Q: What does phonons alone in r2SCAN, at 300 K give for Sc4MgB6 (space group Cmmm) (spin-orbit: if heavy)?
A: The phonon contribution to the electrical resistivity at 300 K at the r2SCAN level, with any spin-orbit coupling (SOC) correction included is 25.18 μΩ·cm and the electron MFP at 300 K (r²SCAN, incl. SOC correction if any) is 7.4 nm.

Task: estimate the the Boltzmann equation for a metal (on r2SCAN's electron-phonon coupling, with PBEsol's spin-orbit correction) result for NiAs-type ScTe (space group P63/mmc) (spin-orbit: if heavy).
Answer: phonon contribution to the electrical resistivity at 300 K at the r2SCAN level, with any spin-orbit coupling (SOC) correction included 44.19 μΩ·cm, e-ph-limited resistivity at 300 K, minimised over current direction 28.45 μΩ·cm, ratio of the resistivity along the least conductive direction to that along the most conductive 2.15, electron MFP at 300 K (r²SCAN, incl. SOC correction if any) 4.8 nm, τ_Drude (300 K, r2SCAN, SOC-corrected where applicable) 11.4 fs and r2SCAN square-wire resistivity ρ (w = 8 nm, T = 300 K, any SOC correction included) 38.6 μΩ·cm

Task: estimate the phonons alone in r2SCAN, at 300 K result for InNb2Sc2C3 (space group P63/mmc) (spin-orbit: if heavy).
Answer: phonon contribution to the electrical resistivity at 300 K at the r2SCAN level, with any spin-orbit coupling (SOC) correction included 23.86 μΩ·cm and electron MFP at 300 K (r²SCAN, incl. SOC correction if any) 8.9 nm

Task: estimate the phonons alone in r2SCAN, at 300 K result for Ti3B3N (space group Cmcm) (spin-orbit: if heavy).
Answer: phonon contribution to the electrical resistivity at 300 K at the r2SCAN level, with any spin-orbit coupling (SOC) correction included 36.13 μΩ·cm and electron MFP at 300 K (r²SCAN, incl. SOC correction if any) 7.2 nm